Cu1 O56 Ti15 W1 Y15 (R-3m, rhombohedral) by r2SCAN -> formation energy per atom -3.53 eV/atom
KLa3B24 (Im-3m), interstitial H by r2SCAN -> binding energy of an extra hydrogen atom to the host lattice -1.45 eV, relaxation volume of one H interstitial 3.5 Å^3, change in total cell magnetisation on addition of one hydrogen atom 0.00 μB
intermetallic Pd2Pt5Bi (I4/mmm, tetragonal) by r²SCAN+rVV10 -> formation energy per atom -0.08 eV/atom
silicon dichloride (Cmcm, orthorhombic), (210) surface plane by r²SCAN+rVV10 -> surface energy γ 0.06 J/m²
ZrOsTe (F-43m) by r2SCAN -> magnetization M 0.00 Bohr magnetons per atom
ordered SnSe0.75S0.25 (Pm, monoclinic) by r²SCAN+rVV10 -> crystal density 5.81 g/cm³, energy relative to competing phases 3 meV atom⁻¹, E_coh per atom 3.62 eV/atom
Hf5Ta3N12 (R-3), (40-41) surface by r2SCAN -> surface energy γ 1.11 J/m²
zinc rhodium oxide (ZnRhO3) (C2/m, monoclinic) by r2SCAN -> modulus of rigidity (G) 40 GPa, Young's modulus (Y) 111 GPa